First-principles data

Calculations on Na substituting for Li in Li2FeCoP2 in P-4m2 (1 in 8) with GGA-PBE yield a lattice constant a of 3.690 Å, a length of lattice vector c of 5.970 Å, a ⟨d⟩ from the doped site to its 9 NNs of 2.821 Å and a volume change per atom of 3.263 %.
Calculations on a (10-10)-oriented Cu$_2$InGaO$_4$ surface in P-3m1, no. 164 (10.9 Å film) with rSCAN (remark: doubtful: it includes the strain energy of another functional's geometry) yield a surface energy of 0.72 J/m².